Lu3O7Ta in Pnma | DFT-r2SCAN | electron mass (along a) 1.0 m_e | electron mass (along b) 19 m_e | electron mass (along c) 47 m_e